First-principles data

Within r2SCAN+SOC, Sr2Cu2O5 [#55] (-2.4% uniaxial strain along [100]) is found to have an electronic density of states near the Fermi level (within about 0.4 eV) of 0.480 states/eV per atom.